With BEEF-vdW, we obtain for the (001) surface of IrPtGe2 [P21/m] (12.4 Å film) (remark: doubtful: it includes the strain energy of another functional's geometry) a surface energy σ of 1.41 J/m^2.

With DFT-HSE06, we obtain for a (010)-oriented beta-NaFeO2-type cadmium germanium nitride surface (3.4 Å thin film) a surface energy σ of 1.38 J/m^2.

With r²SCAN+SOC, we obtain for a (001)-oriented orthorhombic ScCuGa2 surface [Cmcm, orthorhombic] (9.5 Å thin film) (remark: doubtful: it includes the strain energy of another functional's geometry) a surface energy σ of 1.67 J/m^2.

With PET-OMat-S (machine-learned potential), we obtain for a (10-10)-oriented trigonal MgIr2Sn2 surface [P-3m1, trigonal] (11.6 Å thin film) a surface energy σ of 1.37 J/m^2.

With DFT-r2SCAN, we obtain for a (010)-oriented monoclinic ordered Cd0.75Zn0.25S0.75Se0.25 surface [Cm, monoclinic] (8.1 Å thin film) a surface energy σ of 0.36 J/m^2.

With DFT-PBEsol, we obtain for a (100)-oriented tetragonal MnPd2Ga surface [I4/mmm, tetragonal] (7.9 Å thin film) a surface energy σ of 1.72 J/m^2.

With DFT-PBEsol, we obtain for a (100)-oriented tetragonal barium chromate surface [I41/amd, tetragonal] (7.8 Å thin film) a surface energy σ of 0.23 J/m^2.

With MACE-MPA-0 (machine-learned potential), we obtain for a (100)-oriented monoclinic Pt2Ni5 surface [C2/m, monoclinic] (4.0 Å thin film) a surface energy σ of 2.19 J/m^2.

With DFT-r2SCAN, we obtain for a (001)-oriented triclinic Pt4Cu5Ge surface [P-1, triclinic] (11.5 Å thin film) a surface energy σ of 1.90 J/m^2.

With PET-OMAD-S (machine-learned potential), we obtain for a (11-20)-oriented rhombohedral Ti2CAs surface [R-3m, rhombohedral] (6.3 Å thin film) a surface energy σ of 2.22 J/m^2.

Calculations on a (11-20)-oriented trigonal TlGeSbBr6 surface [P312, trigonal] (3.6 Å thin film) with PET-OMat-S (machine-learned potential) yield a surface energy σ of 0.11 J/m^2.

Calculations on the (010) surface of Zr5In [Cmmm] (20.4 Å film) with DFT-PBEsol yield a surface energy σ of 1.82 J/m^2.